Calculated properties

Within DFT-HSE06, CoO in Cmc21 (remark: doubtful: it relaxed to a cell whose proportions differ from the given one's by over 8%) is found to have a maximum local spin moment of 2.561 Bohr magnetons. Experiment gives CoO (Fm-3m) an ordered moment of 3.8 μB (for Co, bulk).

Within DFT-PBEsol, Mg5Ag in R32, rhombohedral (lattice fixed to that of Mg5In) is found to have a ρλ along the c-axis of 11.00 10⁻¹⁶ Ω m².

Ba4As2HBr in R-3m was studied in SevenNet-0 (machine-learned potential) (remark: doubtful: it relaxed to a cell whose proportions differ from the given one's by over 8%), where its cell volume per atom equals 35.2 Å³ per atom.

Ni2Pt in P-3m1, trigonal was studied in EAM (force field), where its cell volume per atom equals 12.0 Å³ per atom.

Within DFT-r2SCAN, ScPdP in F-43m, cubic is found to have a ρ of 5.671 g/cm3, a ⟨dNN⟩ of 2.588 Å, a lattice parameter along the a axis of 5.978 Å and a mean P-site bond distance (CN = 4) of 2.588 Å.

Within DFT-HSE06, Gd3HfO in P-4m2, tetragonal is found to have a calculated energy gap of 0.00 eV.

Within DFT-PBEsol, ordered Sn0.25Si0.25Ge0.5 in Pm, monoclinic (uniaxial [010] strain of +2%) (remark: without LO-TO splitting) is found to have a highest phonon wavenumber at q = 0 (without LO–TO splitting) of 373 cm-1.

VIr2Rh in P4/mmm, tetragonal ((110)-plane biaxial strain: +1%) was studied in DFT-HSE06, where its density of states within about 0.2 eV of the Fermi energy equals 0.348 states/eV per atom, its average vF equals 6.487 10⁵ m/s, its E(ε) − E(0) equals 6.243 meV atom⁻¹ and its mean in-plane stress (negative in compression) equals 7.232 GPa.